First-principles data

crystal	case	theory	remark	Ge-F distance at the transition state (a bond that the reaction forms) [Å]	Si-H distance at the transition state (a bond that the reaction forms) [Å]	fluorine–hydrogen separation in the transition state for the bond that breaks [Å]	germanium–silicon separation in the transition state for the bond that breaks [Å]	ν_imag(TS) (lower bound) [1/cm]
Si0.5Ge0.5(100)-(2×1), with one F on each dimer atom	etch step (*Ge)(*Si)(*SiF)GeF + HF(g) → (*Ge)(*Si)GeF2 + *SiHF (HF breaking the Ge-Si dimer bond), at the Ge that starts bonded to F at 1.75, Si at 2.40, Si at 2.47 and Ge at 2.44 Å, whose 2.47 Å bond breaks, 1.22 nm² cell	r2SCAN+rVV10	one random arrangement of the alloy	2.09	2.16	1.00	3.18	207